| Crystal | Space group | System | Method | Wavenumber of the lowest-lying optical phonon at the Brillouin zone centre (negative if imaginary) [cm⁻¹] |
|---|---|---|---|---|
| AuBS2 | P3m1 | - | r2SCAN meta-GGA | -52.95 |
| tetragonal Nb1 P1 | I41md, #109 | under biaxial strain of +1% in the (100) plane | DFT (PBEsol) | 181.4 |